DFT results

## Bi₂Te₂S, ultrathin sheet
DFT-PBE results
E_vac − E_CBM: 4.55 eV

## MoSe2, sheet, +1% biaxial strain in its plane
DFT (LDA) results
E_vac − E_CBM: 4.10 eV

## InS, ultrathin sheet, +6% in-plane biaxial strain
DFT (r2SCAN) results
E_vac − E_CBM: 4.96 eV

## WMo₂S₄TeSe, ultrathin sheet
MS2 results
remark: doubtful
E_vac − E_CBM: 3.70 eV

## InB₂N₃, ultrathin sheet
LAK results
E_vac − E_CBM: 1.77 eV

## GeS, ultrathin sheet
DFT (LDA) results
E_vac − E_CBM: 3.78 eV

## Sn3CdO4, sheet
DFT-PBEsol results
remark: doubtful
E_vac − E_CBM: 3.64 eV

## Ga₂TeSe, ultrathin sheet, +4.5% uniaxial strain along the shortest lattice vector, other dimensions fixed
DFT-PBE results
remark: doubtful
E_vac − E_CBM: 4.65 eV

## Bi₂Br₃I₃, ultrathin sheet, uniaxial ΔL/L0 = +2.4% along the in-plane direction orthogonal to a shortest lattice vector
DFT-PBE results
remark: doubtful
E_vac − E_CBM: 4.12 eV

## Ge₂CO₂, ultrathin sheet, -3% in-plane biaxial strain
PBE0@PBE results
E_vac − E_CBM: 4.82 eV

## VOBr, ultrathin sheet
DFT (r2SCAN) results
E_vac − E_CBM: 5.29 eV

## WMoS₄, ultrathin sheet
DFT-PBEsol results
E_vac − E_CBM: 4.19 eV

## ZrSnS₄, ultrathin sheet
DFT-PBE results
E_vac − E_CBM: 6.30 eV

## SbGaSe2Te, sheet, +1% biaxial strain in its plane
PW91 results
remark: doubtful
E_vac − E_CBM: 4.49 eV

## Sn3GeSe4, sheet
DFT-PBE results
remark: doubtful
E_vac − E_CBM: 3.44 eV

## AlN, sheet
DFT-PBE results
E_vac − E_CBM: 2.42 eV

## InCr₃O₄Cl₄, ultrathin sheet
hybrid DFT (HSE06) results
remark: doubtful
E_vac − E_CBM: 3.76 eV

## AuBr, ultrathin sheet, uniaxial ΔL/L0 = +1.5% along the in-plane direction orthogonal to a shortest lattice vector
HSEsol results
E_vac − E_CBM: 3.07 eV

## TiSnS₄, ultrathin sheet
optB88-vdW results
E_vac − E_CBM: 6.44 eV

## WSeTe, ultrathin sheet, +2.4% in-plane biaxial strain
DFT-PBEsol results
E_vac − E_CBM: 3.90 eV

## As₂S₃, ultrathin sheet, in the As₂Se₃ lattice
HSE06@PBE results
E_vac − E_CBM: 4.78 eV

## WTe₂, ultrathin sheet
DFT-PBE results
E_vac − E_CBM: 3.62 eV

## GaTe, ultrathin sheet
PBE+D3 results
E_vac − E_CBM: 3.86 eV

## GeBi₂Te₄, ultrathin sheet, +0.8% in-plane biaxial strain
DFT-PBEsol results
remark: doubtful
E_vac − E_CBM: 4.96 eV

## ScSbSe₂Te, ultrathin sheet, +1% in-plane biaxial strain
DFT (LDA) results
remark: doubtful
E_vac − E_CBM: 4.32 eV

## NiBr2, sheet
hybrid DFT (HSE06) results
E_vac − E_CBM: 3.91 eV

## In₂Ga₂SSe₃, ultrathin sheet, +2.4% in-plane biaxial strain
DFT-PBEsol results
remark: doubtful
E_vac − E_CBM: 4.62 eV

## CuBr, ultrathin sheet
revTPSS results
E_vac − E_CBM: 3.50 eV

## ZrMoS₄, ultrathin sheet, +2.4% in-plane biaxial strain
optB88-vdW results
E_vac − E_CBM: 6.27 eV

## Hf4Se3S5, sheet
DFT-PBEsol results
E_vac − E_CBM: 5.24 eV

## InSbSTe₂, ultrathin sheet
DFT-PBEsol results
remark: doubtful
E_vac − E_CBM: 4.89 eV

## GeCrTe₃, ultrathin sheet
DFT (r2SCAN) results
E_vac − E_CBM: 4.53 eV